α-Al$_2$O$_3$(0001) bearing 15.3 bridging OH per nm² (hydroxylated), reaction O-H* + Sn(tBu)(NMe2)3 → O-Sn(tBu)(NMe2)2* + HNMe2 (first ligand exchange), 1.37 nm² cell; HSE06-D3(BJ)//r²SCAN+rVV10 (remark: other bonds change too); calculated gap of the thin slab with its surface states (after the step, with any gaseous product gone): 4.74 eV; highest occupied level of the slab (after the step, with any gaseous product gone, relative to vacuum): -5.49 eV; lowest unoccupied level of the slab (after the step, with any gaseous product gone, relative to vacuum): -0.76 eV
chlorine-passivated Si$_{0.5}$Ge$_{0.5}$(100)-2×1 surface with a single Cl bonded to every dimer atom, etch step (*Ge)GeCl3 → *GeCl + GeCl2(g) (GeCl2 leaving; once the site has reacted with 2 HCl), at the Ge that starts bonded to Cl at 2.15, Cl at 2.15, Cl at 2.16 and Ge at 2.49 Å, whose 2.15 Å bond breaks, whose 2.49 Å bond breaks, 1.22 nm² cell; HSE06-D3(BJ)//r²SCAN+rVV10 (remark: includes the strain of a crowded layer; its k-points omit Γ, so the gap may be too wide; one random arrangement of the alloy); calculated gap of the thin slab with its surface states (before the step): 2.06 eV; highest occupied level of the slab (before the step, relative to vacuum): -6.66 eV; lowest unoccupied level of the slab (before the step, relative to vacuum): -4.60 eV; calculated gap of the thin slab with its surface states (at the transition state): 1.71 eV
Si(100)-(2×1), with one Cl on each dimer atom, etch step (*Si)2(*SiCl)SiCl → the surface without it + SiCl2(g) (SiCl2 leaving, with its neighbour's Cl; doped with As; As in place of a subsurface Si, two bonds from the site), 1.18 nm² cell; HSE06-D3(BJ)//r²SCAN+rVV10 (remark: a state is metallic, and so sensitive to the k-mesh; its electronic state is in doubt; its k-points omit Γ, so the gap may be too wide); calculated gap of the thin slab with its surface states (before the step): 0.00 eV
β-Si3N4(0001) with 6.0 NH2 and 6.0 NH per nm², etch step (*N)2(*NH)SiCl + HCl(g) + H2O(g) → (*N)(*NH)SiCl2 + *NH + H2O(g) (HCl breaking the Si-N back bond (to *N), with H2O as the proton's relay), 1.50 nm² cell; HSE06-D3(BJ)//r²SCAN+rVV10; calculated gap of the thin slab with its surface states (before the step): 4.36 eV; highest occupied level of the slab (before the step, relative to vacuum): -5.13 eV; lowest unoccupied level of the slab (before the step, relative to vacuum): -0.77 eV; calculated gap of the thin slab with its surface states (after the step, with any gaseous product gone): 4.58 eV; highest occupied level of the slab (after the step, with any gaseous product gone, relative to vacuum): -5.48 eV; lowest unoccupied level of the slab (after the step, with any gaseous product gone, relative to vacuum): -0.91 eV
(101)-oriented α-cristobalite SiO$_2$ with 4.9 single surface silanol groups per square nanometer, etch step (*O)SiF(CH3)2 + HCl(g) → *OH + SiClF(CH3)2(g) (HCl breaking the last Si-O back bond), 1.63 nm² cell; HSE06-D3(BJ)//r²SCAN+rVV10; calculated gap of the thin slab with its surface states (before the step): 7.29 eV; highest occupied level of the slab (before the step, relative to vacuum): -8.41 eV; lowest unoccupied level of the slab (before the step, relative to vacuum): -1.11 eV; calculated gap of the thin slab with its surface states (at the transition state): 6.61 eV; calculated gap of the thin slab with its surface states (after the step, with any gaseous product gone): 7.75 eV; highest occupied level of the slab (after the step, with any gaseous product gone, relative to vacuum): -9.19 eV
Ge(111):Cl (1 Cl per top Ge), etch step (*Ge)3GeCl + F(g) → (*Ge)2GeClF + *Ge• (F• breaking the Ge-Ge back bond), 1.25 nm² cell; r²SCAN+rVV10 (remark: its k-points omit Γ, so the gap may be too wide); calculated gap of the thin slab with its surface states (before the step): 1.37 eV; calculated gap of the thin slab with its surface states (after the step, with any gaseous product gone): 0.23 eV